First-principles data

Within DFT-HSE06, a film, in (110) orientation, of MnPd4Cu4 (around 11 Å in thickness, indices relative to the ordered structure's axes) is found to have a DOS within ~0.2 eV of EF of 0.240 states/eV per atom, a spin polarisation near the Fermi level of -11.18 % and a maximum site-projected spin moment of 4.257 μ_B.